Calculated properties

zirconium nitride in Fm-3m, boron interstitial migration, B substitutional on a N site by kick-out in the ground state, highest saddle of 3D migration, B coordinated by 1 N | DFT (r2SCAN) | energy ħω of the lower of the two B modes transverse to the diffusion path (frozen lattice) 96 meV | higher vibrational energy ħω of B perpendicular to the migration path (host atoms fixed) 101 meV
molybdenum phosphide in P-6m2, one B atom captured by the P monovacancy, B coordinated by 6 Mo | DFT (r2SCAN) | ħω_min of the three B normal modes (frozen host) 55 meV | intermediate ħω of the three localized B modes in a rigid host lattice 55 meV | highest vibrational mode energy ħω of B (host atoms fixed) 55 meV